r²SCAN gives tungsten digermanide (space group I4/mmm) (under 1.5 GPa) a DOS within ~0.2 eV of EF of 0.199 states/eV per atom and a mean Fermi speed of 4.711 10⁵ m/s. PBE gives hafnium nitride (space group Fm-3m) (using the TiN cell parameters) a DOS within ~0.2 eV of EF of 0.248 states/eV per atom and a mean Fermi speed of 12.58 10⁵ m/s. PBEsol predicts that Mo4W3 (space group R3m) has a DOS within ~0.2 eV of EF of 0.781 states/eV per atom. r²SCAN predicts that Ag2CuIn (space group P3m1) has a DOS within ~0.2 eV of EF of 0.274 states/eV per atom and a mean Fermi speed of 10.85 10⁵ m/s. When Fe0.5Ni0.5 (alloy, Fm-3m) is measured, the ordered moment is 2.6 μB (for Fe, neutron diffraction and magnetometry). PBEsol predicts that FeNi (space group Pmmn) has a DOS within ~0.2 eV of EF of 0.878 states/eV per atom, a mean Fermi speed of 2.840 10⁵ m/s, a degree of spin polarisation around EF of -51.81 % and a maximum local spin moment of 2.496 μB. WC predicts that Si2TaTi (space group Pmm2) (using the TiMoSi2 cell parameters) has a DOS within ~0.2 eV of EF of 0.535 states/eV per atom and a mean Fermi speed of 4.846 10⁵ m/s. PBE predicts that CdH4Pb (space group P4/mmm) has a DOS within ~0.2 eV of EF of 0.117 states/eV per atom. WC predicts that BCr6SiSn (space group P-6) has a DOS within ~0.2 eV of EF of 0.884 states/eV per atom. r²SCAN gives AlC2InTa4 (space group P-6m2) a DOS within ~0.2 eV of EF of 0.375 states/eV per atom. revPBE gives Ag2CuSn (space group P21/m) (+3% biaxial strain in the (001) plane, other dimensions held) a DOS within ~0.2 eV of EF of 0.264 states/eV per atom. LDA gives CoB (space group Pnma) (remark: doubtful) a DOS within ~0.2 eV of EF of 0.170 states/eV per atom. PBEsol predicts that molybdenum phosphide (space group P-6m2) (under 10 GPa) has a DOS within ~0.2 eV of EF of 0.361 states/eV per atom and a mean Fermi speed of 6.616 10⁵ m/s. PBEsol gives Ni5Pd3 (space group I4/mmm) (+1% (001) biaxial strain, out-of-plane dimension fixed) a DOS within ~0.2 eV of EF of 1.729 states/eV per atom, a degree of spin polarisation around EF of -79.73 % and a maximum local spin moment of 0.816 μB. LDA (VWN) predicts that SnSSe (space group R3m) has a DOS within ~0.2 eV of EF of 0.340 states/eV per atom and a mean Fermi speed of 5.910 10⁵ m/s. r²SCAN gives GeMoSi (space group Cmmm) (+2.4% uniaxial strain parallel to [001]) (remark: doubtful) a DOS within ~0.2 eV of EF of 0.092 states/eV per atom. rev-vdW-DF2 predicts that TaNiGe2 (space group I4/mmm) has a DOS within ~0.2 eV of EF of 0.862 states/eV per atom and a mean Fermi speed of 2.762 10⁵ m/s. AM05 predicts that Al4Ni3Rh (space group P4/mmm) has a DOS within ~0.2 eV of EF of 0.341 states/eV per atom. PBEsol gives ordered Zr0.5Ti0.5N (space group P-6m2) a DOS within ~0.2 eV of EF of 0.272 states/eV per atom, a mean Fermi speed of 4.276 10⁵ m/s, an isotropically averaged Drude plasma energy of 4.449 eV, an ωp (basal plane) of 3.480 eV, a Drude plasma energy ħω_p along the c axis of 5.929 eV and a direction-averaged resistivity scaling figure of merit (ρ0λ) of 14.15 10⁻¹⁶ Ω m². PBE predicts that PdPt3Si4 (space group Pm) ((001) biaxial strain, ε = -2.4%) has a DOS within ~0.2 eV of EF of 0.258 states/eV per atom, a strain energy Es of 14.23 meV per atom and an average in-plane stress (σxx + σyy)/2 (tensile > 0) of -6.359 GPa. PBEsol predicts that Ag2AuInPd (space group R3m) has a DOS within ~0.2 eV of EF of 0.310 states/eV per atom. PBE gives OSeTa (space group Pmn2_1) a DOS within ~0.2 eV of EF of 0.562 states/eV per atom. revPBE predicts that ZrNbN2 (space group Pmm2) has a DOS within ~0.2 eV of EF of 0.521 states/eV per atom and a mean Fermi speed of 3.371 10⁵ m/s. AM05 gives an atomically thin sheet of S2Se2SnV (uniaxial strain of -0.75% in the sheet plane, transverse to the shortest primitive vector) a DOS within ~0.2 eV of EF of 0.504 states/eV per atom, a degree of spin polarisation around EF of 55.24 % and a maximum local spin moment of 0.927 μB. WC gives C2N3Zr5 (space group C2/m) a DOS within ~0.2 eV of EF of 0.255 states/eV per atom. PBEsol predicts that BiLaO6RuSc (space group R3) has a DOS within ~0.2 eV of EF of 0.419 states/eV per atom, a degree of spin polarisation around EF of -95.71 % and a maximum local spin moment of 0.745 μB. PBE predicts that CrO3V (space group R3) (using the TiVO3 cell parameters) has a DOS within ~0.2 eV of EF of 0.759 states/eV per atom, a degree of spin polarisation around EF of 12.94 % and a maximum local spin moment of 2.284 μB. PBEsol predicts that HfMnO6Sr2 (space group P4/mmm) (remark: not the ground state; doubtful) has a DOS within ~0.2 eV of EF of 0.208 states/eV per atom and a degree of spin polarisation around EF of 79.09 %. PBEsol predicts that FeLiO4Pd2 (space group C2/m) ((010) biaxial strain, ε = +1%) has a DOS within ~0.2 eV of EF of 0.420 states/eV per atom, a degree of spin polarisation around EF of -18.11 %, a maximum local spin moment of 1.910 μB, a strain energy Es of 2.342 meV per atom and an average in-plane stress (σxx + σyy)/2 (tensile > 0) of 3.810 GPa. r²SCAN gives AgAl5MoW (space group P4/mmm) ((100) biaxial strain, ε = +2.4%) a DOS within ~0.2 eV of EF of 0.154 states/eV per atom, a strain energy Es of 12.43 meV per atom and an average in-plane stress (σxx + σyy)/2 (tensile > 0) of 5.233 GPa. LDA gives CN3Ti4 (space group Pmmm) ((010) biaxial strain, ε = -3%) a DOS within ~0.2 eV of EF of 0.356 states/eV per atom, a strain energy Es of 40.73 meV per atom and an average in-plane stress (σxx + σyy)/2 (tensile > 0) of -25.32 GPa. PBE predicts that Al2O6PbSn (space group P-3m1) (remark: doubtful) has a DOS within ~0.2 eV of EF of 0.095 states/eV per atom. PW91 gives fluorite-type germanium dioxide (under 6 GPa) a DOS within ~0.2 eV of EF of 0.028 states/eV per atom and a ΔH relative to P6222 of 284.4 meV per atom.